{"compound": "isolated slab with 6 metal-atom layers built from bulk ferroelectric Pca21 Hf0.5Zr0.5O2 in the (111) orientation", "system": "polar axis c, Hf and Zr in alternate planes, with 1 × (OH⁻ added on the positive face and H⁺ added on the negative face), doped with 1 Sr for Hf and 1 O vacancy per 45 Å² cell, dopants in the outermost cation layer at the polarization's positive face", "method": "r²SCAN+rVV10", "remark": "this method missed its lab check; includes a lasting rearrangement of the host; the doped film is only metastable with the dopants in the middle; includes a rearrangement of a face with the dopants in the middle", "segregation energy from the film center, negative if favorable [eV per Sr]": -2.832}
{"compound": "I41/amd TiO2 (anatase) as a freestanding (101) slab 6 cation layers thick", "system": "2×1, bare, 1 Sr for Ti and 1 O vacancy per cell (39 Å²), dopants in the cation layer just beneath the outermost one", "method": "LDA on r²SCAN+rVV10 geometries", "remark": "the same calculation in r2SCAN+rVV10 missed its lab check", "segregation energy from the film center, negative if favorable [eV per Sr]": -0.471}